The vacancy–tin complex (Va_O–Sn_Hf) in monoclinic hafnia (charge +2, on the O site with 3 Hf at 2.04 to 2.14 Å, atom: Hf with 6 O at 2.03 to 2.19 Å, 2.3 Å from the defect) was studied in r2SCAN ΔSCF (remark: such values missed their lab check, which had only other elements; the frozen core may make Hf's shifts 10 to 20% too large), where its ΔE_B(Hf 4f) relative to the perfect crystal equals 0.61 eV, its initial-state component of the hafnium 4f XPS chemical shift, referenced to the defect-free host equals 0.60 eV and its final-state contribution to the Hf 4f core-level shift relative to the perfect crystal equals 0.01 eV.